First-principles data

Cd$_2$SnZnO$_4$ (space group P2/m, no. 10), P = 16 GPa
functional: DFT-HSE06
DOS near E$_F$ (about ±0.2 eV): 0.017 states/eV per atom

PuSb (space group Fm-3m), +1.5% biaxial strain in the (001) plane
functional: mBEEF
DOS near E$_F$ (about ±0.2 eV): 3.218 states/eV per atom
average Fermi velocity: 0.821 10⁵ m/s
spin polarization P close to the Fermi level: 95.79 %
max. atomic spin moment m$_s$: 5.201 μB
elastic strain energy: 6.017 meV per atom
average in-plane stress (tensile positive): 2.095 GPa
measured: unstrained PuSb (NaCl type, Fm-3m): ordered moment 0.75 μB (for Pu, ferromagnetic phase)

ZrRhPdCu (space group Pmmm, no. 47)
functional: DFT-r2SCAN
DOS near E$_F$ (about ±0.2 eV): 0.207 states/eV per atom
average Fermi velocity: 4.019 10⁵ m/s
Voigt–Reuss–Hill shear modulus: 83.74 GPa
E$_{VRH}$: 218.4 GPa
ν$_{VRH}$: 0.304
longitudinal wave velocity of the polycrystalline aggregate: 5.453 km s⁻¹

L21 MnPd$_2$In, (001)-plane biaxial strain: +3%, cell clamped out of plane
functional: SCAN+rVV10
DOS near E$_F$ (about ±0.2 eV): 0.420 states/eV per atom
average Fermi velocity: 8.389 10⁵ m/s
spin polarization P close to the Fermi level: -16.29 %
max. atomic spin moment m$_s$: 4.208 μB
measured: unstrained MnPd2In (cubic, Fm-3m): ordered moment 4.3 μB (for Mn, 4.2 K)

HfNbCSb (space group P-3m1)
functional: SOGGA
DOS near E$_F$ (about ±0.2 eV): 0.426 states/eV per atom

AlGa (space group R$\bar{3}$m, no. 166)
functional: DFT-PBEsol
DOS near E$_F$ (about ±0.2 eV): 0.402 states/eV per atom
average Fermi velocity: 14.22 10⁵ m/s
total-energy difference E − E_Amm2: -31.31 meV per atom

WMn$_2$GaB$_4$ (space group Pmmm, no. 47)
functional: BEEF-vdW
DOS near E$_F$ (about ±0.2 eV): 0.427 states/eV per atom
spin polarization P close to the Fermi level: -16.70 %
max. atomic spin moment m$_s$: 1.512 μB

Gd2AgZn (space group P4/mmm), +1% biaxial strain in the (001) plane
functional: optB88-vdW+U+SOC
DOS near E$_F$ (about ±0.2 eV): 0.709 states/eV per atom
max. atomic spin moment m$_s$: 6.979 μB
magnitude of the largest atomic orbital magnetic moment: 0.005 μB

RuI3 (space group P63/mcm)
functional: r2SCAN+rVV10
DOS near E$_F$ (about ±0.2 eV): 0.963 states/eV per atom

Y$_2$FeCo$_3$ (space group R$\bar{3}$m, no. 166)
functional: MS2
DOS near E$_F$ (about ±0.2 eV): 0.567 states/eV per atom
spin polarization P close to the Fermi level: -33.46 %
max. atomic spin moment m$_s$: 2.287 μB

Re$_4$Fe$_2$PtPd$_3$ (space group P4mm, no. 99), at the lattice parameters of Re$_4$Fe$_2$PtNi$_3$
functional: vdW-DF-cx
DOS near E$_F$ (about ±0.2 eV): 0.975 states/eV per atom
spin polarization P close to the Fermi level: 6.39 %
max. atomic spin moment m$_s$: 1.404 μB

Pd$_6$SbTe$_2$ (space group I4mm, no. 107), +0.5% (001) biaxial strain
functional: DFT-HSE06
DOS near E$_F$ (about ±0.2 eV): 0.329 states/eV per atom
elastic strain energy: 0.276 meV per atom
average in-plane stress (tensile positive): 0.471 GPa